Relaxed structures from a DFT study of Ga on As's site near the interface of HfO2 on GaAs(110)

They can include metastable forms and reference structures, such as a clean host or a free molecule. Learned potentials proposed many of the starting structures, and made any amorphous part.

A periodic cell (As95Ga97H8Hf78O156, charge -2), relaxed in HSE06:
434
Lattice="11.3358 12.0234 0 -11.3358 12.0234 0 -0.0142 0.5917 27.5038" pbc="T T T"
As 7.049 12.136 0
Ga -3.124 14.296 0.1
Ga 8.214 14.293 0.11
As -10.092 12.129 0.301
As 1.253 12.124 0.309
As -4.439 16.397 0.277
As 6.901 16.396 0.288
As 1.326 4.037 0.422
Ga -8.504 14.066 0.434
Ga 2.836 14.066 0.441
As 1.331 16.06 0.438
Ga -2.635 10.371 0.481
Ga 8.695 10.371 0.474
Ga -2.827 6.161 0.636
As 7.336 8.312 0.649
Ga 2.663 10.147 0.577
Ga -8.679 10.156 0.571
Ga -2.829 18.182 0.628
As 1.293 8.073 0.721
As -3.997 8.315 0.653
As 1.284 20.104 0.717
Ga 2.632 6.021 0.794
Ga 2.626 18.054 0.797
As -1.526 2.172 2.197
Ga -5.484 12.207 2.197
Ga 5.851 12.204 2.205
As -1.521 14.194 2.189
Ga 0.017 0.226 2.405
As -7.027 10.241 2.37
As 4.312 10.237 2.377
Ga 0.02 12.246 2.408
As -7.036 14.136 2.414
As 4.302 14.137 2.421
Ga -5.672 16.191 2.41
Ga 5.664 16.194 2.419
Ga -0.024 4.077 2.451
As 4.321 6.202 2.504
Ga -5.635 8.239 2.507
Ga 5.703 8.232 2.507
Ga -0.025 16.101 2.462
As 4.321 18.23 2.501
As -1.382 6.13 2.569
As -1.372 10.241 2.558
As -1.382 18.155 2.562
As -1.38 22.269 2.554
Ga -0.078 8.19 2.71
Ga -0.085 20.22 2.705
As -4.253 12.187 4.347
Ga -2.817 14.175 4.304
Ga 8.521 14.173 4.322
As 1.466 4.145 4.392
Ga -8.469 10.241 4.406
Ga 2.87 10.228 4.413
As -9.908 12.235 4.429
As 1.434 12.229 4.432
As 7.079 12.187 4.355
As -4.258 16.164 4.421
As 1.467 16.171 4.41
As 7.08 16.167 4.427
Ga -2.858 6.149 4.521
Ga 2.864 6.173 4.499
As -4.23 8.192 4.499
As 7.106 8.188 4.501
Ga -2.833 10.214 4.514
Ga 8.499 10.213 4.513
Ga -8.411 14.178 4.452
Ga 2.922 14.177 4.453
Ga -2.862 18.168 4.509
Ga 2.86 18.205 4.491
As 1.473 8.196 4.562
As 1.47 20.229 4.555
As -1.406 14.197 6.339
As -1.412 2.175 6.357
Ga 0.043 4.162 6.394
As -7.087 10.207 6.431
As 4.25 10.191 6.439
Ga -5.644 12.192 6.374
Ga 5.685 12.177 6.38
Ga 0.031 16.188 6.403
Ga 0.023 0.187 6.468
As -1.396 6.165 6.478
As 4.274 6.169 6.505
Ga -5.667 8.205 6.48
Ga 5.673 8.185 6.488
As -1.377 10.182 6.489
Ga 0.024 12.201 6.464
As -7.065 14.181 6.485
As 4.276 14.181 6.481
Ga -5.654 16.181 6.455
Ga 5.689 16.182 6.461
As -1.398 18.193 6.468
As 4.282 18.199 6.487
Ga 0.017 20.208 6.536
As -1.387 22.218 6.492
Ga 0.029 8.171 6.551
As 1.437 4.176 8.376
As -4.2 12.162 8.351
As 7.107 12.164 8.366
Ga -2.826 14.199 8.356
Ga 8.514 14.178 8.396
As 1.464 16.2 8.387
Ga -2.824 6.187 8.486
Ga 2.874 6.153 8.546
As -4.244 8.199 8.467
As 1.453 8.158 8.536
As 7.097 8.193 8.48
Ga -8.504 10.213 8.459
Ga -2.774 10.169 8.508
Ga 2.836 10.187 8.469
Ga 8.548 10.173 8.513
As -9.929 12.203 8.5
As 1.414 12.189 8.497
Ga -8.491 14.194 8.503
Ga 2.851 14.173 8.485
As -4.257 16.191 8.465
As 7.099 16.191 8.459
Ga -2.835 18.193 8.465
Ga 2.872 18.204 8.505
As 1.45 20.198 8.514
Ga -5.653 12.183 10.317
As -1.355 14.214 10.329
As -1.359 2.211 10.352
Ga 0.117 4.187 10.441
Ga 5.682 12.165 10.355
Ga 0.062 16.213 10.372
As -1.406 6.148 10.458
Ga -5.687 8.234 10.456
Ga 5.622 8.184 10.456
As -1.322 10.134 10.516
As -7.135 10.21 10.477
As 4.201 10.199 10.491
As -7.089 14.135 10.508
As 4.251 14.163 10.492
Ga -5.754 16.194 10.451
Ga 5.647 16.185 10.456
As -1.406 18.186 10.452
As 4.275 18.218 10.523
Ga 0.05 20.158 10.533
As -1.33 22.183 10.514
As 4.213 6.196 10.607
Ga 0.068 8.103 10.575
Ga -11.308 12.22 10.572
Ga 0.022 12.19 10.553
As -4.044 12.165 12.18
As 7.302 12.19 12.204
Ga -2.846 14.289 12.239
Ga 1.544 4.034 12.338
Ga 8.553 14.307 12.317
As 1.528 16.177 12.333
Ga -2.934 6.211 12.378
As 7.025 8.221 12.447
As -4.313 16.2 12.43
Ga -2.961 18.221 12.357
As -4.31 8.222 12.456
Ga -2.759 10.111 12.498
Ga 8.567 10.106 12.496
Ga -8.608 10.174 12.508
Ga 2.721 10.191 12.517
As 7.045 16.209 12.452
As 1.471 8.101 12.616
Ga -8.431 14.141 12.645
Ga 2.909 14.14 12.586
Ga 2.975 18.144 12.644
As 1.461 20.098 12.565
As -9.952 12.184 12.65
As 1.364 12.228 12.652
Ga 2.88 6.003 12.843
Ga -5.613 12.071 13.937
Ga 5.689 12.084 13.919
Ga 0.074 4.671 14.1
As -1.326 14.361 14.194
Ga -0.008 16.503 14.153
Ga -0.171 8.234 14.434
As -7.163 10.226 14.414
As 4.172 10.223 14.418
As -1.658 18.248 14.396
Ga -0.153 20.198 14.407
As -1.542 2.261 14.47
As -1.72 6.303 14.474
Ga -5.686 8.239 14.509
Ga 5.721 8.266 14.547
Ga -5.61 16.164 14.545
Ga 5.695 16.183 14.526
Ga -0.223 12.234 14.627
Ga 11.084 12.228 14.563
As -6.918 14.031 14.577
As 4.359 14.074 14.556
As -1.573 10.222 14.696
As -1.53 22.181 14.668
As 4.286 18.201 14.751
As 4.424 6.197 14.86
H 8.553 13.691 15.154
O 1.227 5.411 15.344
H -2.373 14.432 15.285
O 1.132 17.04 15.464
O -4.814 11.652 15.608
O 6.474 11.689 15.602
H -4.729 8.436 15.729
H 6.695 8.592 15.734
O -4.274 16.135 15.976
O 6.996 16.164 15.979
O 0.394 8.123 16.347
O 0.414 20.034 16.31
O 0.1 0.676 16.496
O 0.084 12.769 16.521
Hf -6.962 11.966 16.603
Hf 4.37 11.962 16.602
Hf -3.024 5.599 16.743
Hf -2.982 17.641 16.733
Hf 1.583 18.284 16.811
Hf 1.529 6.382 16.896
O -2.653 19.911 17.209
O -2.7 7.947 17.259
O -2.224 15.867 17.309
Hf -1.092 21.099 17.309
O -2.341 3.787 17.367
O -4.809 6.318 17.446
Hf -1.117 9.102 17.353
Hf -4.109 11.622 17.399
Hf 7.219 11.596 17.384
O -4.772 18.32 17.445
Hf -0.952 2.309 17.515
O -8.594 10.783 17.475
O 2.734 10.792 17.485
O -8.249 13.249 17.466
O -5.469 13.224 17.473
O 3.084 13.246 17.469
O 5.867 13.218 17.472
O 3.228 7.548 17.632
Hf -0.94 14.364 17.64
Hf -4.417 14.901 17.625
Hf 6.938 14.89 17.635
O 3.248 19.528 17.636
O 2.863 4.969 17.709
O 8.548 13.299 17.742
O -2.804 13.365 17.706
O 2.909 16.95 17.702
O -5.961 10.531 17.784
O 5.365 10.53 17.773
O 8.963 10.639 17.815
O -2.351 10.703 17.838
O -6.259 15.821 17.831
Hf 4.628 5.973 17.919
O 5.107 15.815 17.89
O 0.163 5.542 18.003
Hf -10.029 12.224 18.04
Hf 4.641 17.98 18.021
Hf 1.302 12.226 18.067
O 0.286 17.606 18.087
O 1.062 2.51 18.153
O 1.087 14.506 18.218
Hf -8.148 15.093 18.361
Hf 3.218 15.064 18.393
Hf -7.629 9.325 18.466
Hf 3.708 9.341 18.478
O 0.057 10.457 18.701
O -2.593 17.989 18.744
O 0.054 22.488 18.67
O -2.629 5.969 18.75
Hf -3.917 7.585 18.93
Hf -3.904 19.593 18.915
O -0.51 0.998 19.094
O -0.685 7.954 19.063
O -0.516 12.992 19.145
O -0.692 19.996 19.056
O -6.065 7.769 19.244
O 5.276 7.764 19.208
O -4.075 11.816 19.512
O 7.258 11.794 19.494
Hf -0.799 5.921 19.641
Hf -2.005 11.733 19.613
Hf 9.338 11.758 19.551
Hf -0.775 17.988 19.65
O -0.903 3.551 19.722
O -4.177 15.269 19.658
O 7.148 15.251 19.681
O -0.908 15.514 19.692
O 2.153 9.105 19.872
O -3.666 9.291 19.89
O 7.653 9.269 19.885
O 2.148 21.131 19.859
O 2.235 3.775 20.035
O -9.405 12.742 19.974
O 1.939 12.724 19.994
O -7.004 14.196 20.039
O -6.43 17.261 19.966
O 4.899 17.272 20.005
O 4.339 14.181 20.061
O 2.255 15.796 20.058
O -7.131 10.378 20.213
O 4.207 10.393 20.222
Hf 0.699 2.446 20.401
Hf 0.158 9.179 20.378
Hf 0.723 14.458 20.437
Hf 0.154 21.231 20.362
Hf -5.061 10.501 20.648
Hf 6.284 10.497 20.653
O -4.097 6.842 20.841
O -4.091 18.843 20.814
Hf -2.558 3.423 20.926
Hf -2.556 15.442 20.929
O 0.661 6.383 21.041
O -2.398 13.305 20.988
O 8.946 13.309 20.959
Hf -5.817 15.506 20.951
Hf 5.525 15.495 20.98
O -1.218 10.625 21.098
O 0.668 18.406 21.071
O -1.233 22.666 21.064
O -1.956 5.325 21.244
Hf 5.252 6.816 21.213
Hf -7.851 12.641 21.23
O -1.933 17.332 21.233
Hf 3.495 12.624 21.25
Hf 5.255 18.854 21.256
O 3.285 7.08 21.447
O 3.283 19.111 21.459
Hf 2.266 5.173 21.557
O -5.922 12.124 21.614
O 5.424 12.122 21.626
Hf 2.274 17.198 21.574
O -1.284 8.073 21.692
Hf -8.222 9.185 21.732
Hf 3.119 9.175 21.741
O -1.277 20.099 21.669
O -6.06 8.849 21.889
O 5.278 8.839 21.87
O 0.162 1.307 22.066
O 0.912 3.702 22.113
O 0.163 13.325 22.091
O 0.913 15.725 22.128
O -4.121 16.365 22.114
O 7.208 16.369 22.129
O 1.14 8.924 22.235
O -7.237 16.302 22.242
O 1.133 20.965 22.223
O -3.815 10.865 22.348
O 4.101 16.3 22.267
O 7.522 10.86 22.351
Hf -3.177 6.276 22.592
O -8.286 11.08 22.553
O 3.054 11.069 22.57
O -8.44 13.896 22.598
O 2.896 13.889 22.609
Hf -3.175 18.295 22.572
Hf -2.145 9.595 22.748
O 5.927 14.349 22.727
O -5.409 14.354 22.713
Hf -2.141 21.62 22.724
Hf 9.672 12.938 22.847
O -2.024 3.004 22.851
Hf -1.666 12.944 22.877
O -2.019 15.034 22.86
Hf 0.19 7.256 23.055
Hf 0.196 19.287 23.051
O -5.471 6.526 23.185
O -5.469 18.544 23.157
O -3.6 8.287 23.348
O -3.593 20.303 23.318
O 1.773 5.909 23.375
Hf -5.082 12.287 23.401
Hf 6.259 12.28 23.414
O 1.782 17.937 23.39
O -1.36 6.076 23.631
O -1.357 18.105 23.616
Hf 0.961 2.415 23.726
Hf 0.962 14.437 23.747
O -1.313 11.161 23.807
O -1.305 23.183 23.783
Hf -5.539 8.663 23.917
Hf 5.803 8.653 23.893
O 3.529 8.847 23.948
O -7.815 8.868 23.952
O -3.429 13.176 24.043
O 7.916 13.17 24.038
Hf -7.114 15.068 23.958
Hf 4.224 15.065 23.979
Hf -3.75 15.217 23.998
Hf 7.594 15.213 24.008
O -1.084 8.615 24.186
O -1.091 20.642 24.172
O -5.799 10.618 24.305
O 5.536 10.606 24.302
O -3.531 5.328 24.488
Hf -7.918 11.379 24.546
O -6.747 12.982 24.487
O 4.594 12.977 24.501
O -3.533 17.354 24.47
O -0.613 1.456 24.595
Hf 3.421 11.377 24.559
O -0.611 13.48 24.619
O -9.619 12.433 24.663
O 1.721 12.434 24.676
O 2.421 3.226 24.833
O 4.001 5.05 24.776
O 2.422 15.25 24.848
O 4.004 17.068 24.804
O 0.18 4.242 24.891
O 0.18 16.268 24.899
O -5.421 15.572 25.013
O 5.921 15.569 25.023
O 0.879 7.287 25.165
Hf -5.526 17.716 25.176
Hf 5.813 17.715 25.198
O 0.872 19.318 25.164
Hf 2.026 5.257 25.277
O 0.955 9.877 25.342
Hf 2.025 17.284 25.289
O 0.945 21.904 25.337
Hf -1.522 5.096 25.378
Hf -0.03 11.675 25.402
Hf -1.528 17.124 25.364
Hf -0.037 23.704 25.387
O 5.697 7.629 25.545
O -5.654 7.631 25.563
Hf 2.545 8.541 25.67
Hf 2.535 20.575 25.672
O -2.521 3.381 25.79
O -2.527 15.412 25.782
Hf -0.604 8.577 26.085
Hf -0.614 20.606 26.073
O -7.931 10.325 26.31
O 3.414 10.314 26.315
O 3.109 6.772 26.416
O 3.097 18.805 26.419
O -1.598 6.787 26.573
O -1.325 10.433 26.602
O -1.603 18.812 26.562
O -1.336 22.464 26.589
H -7.455 14.632 26.784
H 3.887 14.631 26.793
H 6.425 8.845 26.955
H -4.906 8.851 26.958
As -4.294 12.726 27.5
